Calculated properties

With PET-OMat-S (machine-learned potential), we obtain for LiAu2Sb2 (I4/mmm) (at 2 GPa) a volume per atom of 24 Å3/atom.

With GGA-PBE, we obtain for ZrTi (P-3m1) a formation energy from the elements of 0.0 eV per atom.